Computed values

PET-OMAD-S (machine-learned potential) predicts that Nb₃Ru (#71) has an E_form of -0.17 eV per atom. DFT (LDA) gives W₃TiC₄ (#25) (remark: doubtful: it includes the strain energy of another functional's geometry) an E_form of -0.23 eV per atom. DFT-HSE06 gives BeMg₄SSe₄ (#160) an E_form of -1.29 eV per atom. rVV10 gives Ge2BiSbSe6 (R3) an E_form of -0.28 eV per atom. BLYP predicts that TaMoN₂ (#25) (remark: doubtful: it includes the strain energy of another functional's geometry) has an E_form of -0.85 eV per atom. WC predicts that AuAgCuZn (#216) has an E_form of -0.09 eV per atom. PET-OMAD-S (machine-learned potential) predicts that Pb2Hg4STe5 (P3m1) has an E_form of -0.11 eV per atom. DFT-HSE06 gives TaNb₂Cu₆In₃ (#65) an E_form of 0.07 eV per atom. rev-vdW-DF2 gives HfPtGe (#189) an E_form of -0.83 eV per atom. DFT-HSE06 predicts that TiCu₂ (#191) (remark: doubtful: it includes the strain energy of another functional's geometry) has an E_form of -0.03 eV per atom. DFT (LDA) predicts that ZnHfSb (P4/nmm) (remark: doubtful: it includes the strain energy of another functional's geometry) has an E_form of -0.35 eV per atom. DFT-r2SCAN gives AgLiHgSiS4 (I-4) an E_form of -0.72 eV per atom. DFT-PBEsol predicts that RbZnSb (#187) has an E_form of -0.35 eV per atom. BLYP predicts that Cu6Si2N (Fm-3m) (remark: doubtful: it includes the strain energy of another functional's geometry) has an E_form of 0.38 eV per atom. MACE-MPA-0 (machine-learned potential) predicts that Cu₂GaAlTe₂Se₂ (#5) has an E_form of -0.43 eV per atom. WC gives TaRhCo (#194) (remark: doubtful: it includes the strain energy of another functional's geometry) an E_form of -0.39 eV per atom. DFT (LDA) gives Cd2SeTe (P3m1) an E_form of -0.43 eV per atom. optB88-vdW predicts that RbAgC₂ (#123) has an E_form of 0.25 eV per atom. BLYP gives Ag₂IrNiCu₂Al₂ (#115) (remark: doubtful: it includes the strain energy of another functional's geometry) an E_form of -0.10 eV per atom. DFT-HSE06 predicts that CaCuCN (#129) (remark: doubtful: it includes the strain energy of another functional's geometry) has an E_form of -0.18 eV per atom. r2SCAN+D3(BJ) gives La₂AlSbTe₆ (#8) an E_form of -0.95 eV per atom. DFT-HSE06 gives MgZnCdSnSe₄ (#82) an E_form of -0.74 eV per atom. DFT-PBEsol gives Cd2ZnSe2Te (I-4m2) an E_form of -0.50 eV per atom. optB88-vdW gives TaMoZnPt (Pmmm) an E_form of -0.26 eV per atom. PET-OMAD-S (machine-learned potential) predicts that Ta2SiGe (P2/m) has an E_form of -0.21 eV per atom. DFT-HSE06 predicts that stannite-type Cu₂CoSnSe₄ (remark: doubtful: it includes the strain energy of another functional's geometry) has an E_form of -0.45 eV per atom. DFT-PBEsol predicts that CaMgGe3 (Pmn21) has an E_form of -0.21 eV per atom. WC predicts that Zr2Bi (I4/mmm) (remark: doubtful: it includes the strain energy of another functional's geometry) has an E_form of -0.40 eV per atom. PET-OMAD-S (machine-learned potential) predicts that Lu₂Sc₄Bi₃Te₃ (#12) has an E_form of -0.93 eV per atom. PET-OMat-S+D3(BJ) (machine-learned potential) gives Hf₃SeS₄Te (#1) an E_form of -1.49 eV per atom. MACE-MPA-0 (machine-learned potential) gives Hf₃TaO (#221) an E_form of -1.05 eV per atom. DFT-HSE06 predicts that Ca₄TeSBr₂ (#10) has an E_form of -1.68 eV per atom.